TaMnGe (10-10) [P-62m], film thickness 16.7 Å | HSE12s (remark: doubtful: the result may owe much to the strain of another method's geometry) | magnetic moment 1.01 μB/atom
AuAg₅Zn₆ [Cmmm], substitutional Al impurity at the Zn site (next to 6 Ag and 2 Au), sublattice concentration 1/18 | r2SCAN (remark: doubtful: the k-mesh, or the interpolation on it, may be too coarse) | lattice constant a 4.349 Å | lattice constant b 13.07 Å | lattice constant c 6.563 Å
Ti₂Ta (10-11) [P6/mmm], film thickness 6.8 Å | PBEsol (remark: doubtful: the cells may differ in a second way, such as a distortion that only some of them made, so their differences needn't come from the stated change) | density of states within about 0.2 eV of the Fermi level 1.983 states/eV per atom
M-YNbO₄, substitutional Na impurity at the Nb site, sublattice concentration 1/4 | PBEsol+SOC | net spin moment of the cell 4 μB | largest spin moment on one atom 0.640 μB | largest orbital moment on one atom, in size 0.006 μB
Ta2TiO6 [P42/mnm], (001) surface, 13.3 Å film | r2SCAN+rVV10 | computed band gap 0.00 eV
NiAu₄Sn₁₀ (10-11) [R-3m], film thickness 7.9 Å | SOGGA | computed band gap 0.00 eV
SrCaSO [I4₁md] | r2SCAN | volume 20.8 Å³/atom
La₃Ag₅Zn₆ [C2/m], neutral vacant Zn site (6-fold site), calculated in a cell of 28 atoms | r2SCAN | mean outward shift of the defect site's first shell of neighbours 0.036 Å | largest shift of a host atom 0.343 Å
Ag₂Cr₂SnS₆ [C2/m] | TASK | largest spin moment on one atom 3.307 μB
NbRuAu [Cmcm] | MACE-MPA-0 (machine-learned potential) | lowest optical phonon at the zone centre (negative if imaginary) 53.53 cm⁻¹
ScCu₅ [P6/mmm], substitutional Zn impurity at the Cu site (6-fold site), sublattice concentration 1/30 | r2SCAN+rVV10 | density of states within about 0.4 eV of the Fermi level 0.536 states/eV per atom
La₂Rh₃Co₂B₄ [Fmmm], neutral B on the Co site, 33-atom simulation cell, with respect to the elemental phases | vdW-DF-cx (remark: doubtful: it includes the strain energy of another functional's geometry) | formation energy 1.71 eV
LaPdCd [P-62m], (10-10) surface, 13.2 Å film | PBEsol | density of states within about 0.2 eV of the Fermi level 0.799 states/eV per atom
Co₈ZnCdSi₆ [R3] | PET-OMat-S (machine-learned potential) | formation energy -0.33 eV/atom
PbSnTe₂ (11-20) [R-3m], film thickness 9.0 Å | LDA (remark: doubtful: it includes the strain energy of another functional's geometry) | surface energy 0.40 J/m2
Mn₉SiGe₂ [P-3m1] | SOGGA11 | formation energy -0.12 eV/atom
CsAlTe₂ [C2/c] | r2SCAN | volume 42.2 Å³/atom
LaNi2SbC [Cmcm] | HSE06 | density of states within about 0.4 eV of the Fermi level 0.510 states/eV per atom
Ti₈AgPdZn₂ [I4/mmm] | r2SCAN | bulk modulus 130 GPa
Ca3LaNi8 [R3m], neutral Ca vacancy (next to 3 Ca, 1 La and 12 Ni), 36-atom cell, from the pure elements | PBEsol | formation energy 1.04 eV
GdLa₂O₃ (10-10) [P-3m1], film thickness 6.1 Å | PBEsol | magnetic moment 1.18 μB/atom
Cu₄ZnHgSn₂Se₄Te₄ [Amm2] | PBEsol | formation energy -0.21 eV/atom
MnCu₄S₅ (100) [I-4], film thickness 8.1 Å | PBEsol+DMFT | largest lasting moment of a d shell in the paramagnet 1.065 μB | largest instantaneous moment of a d shell 2.175 μB | mass enhancement of the quasiparticles 1.936
Hf₃TiIn [Cmcm] | HSE06 | density of states within about 0.4 eV of the Fermi level 0.700 states/eV per atom | shear modulus (Hill average) 53.17 GPa | Young's modulus (Hill average) 137.0 GPa | Poisson's ratio (Hill average) 0.288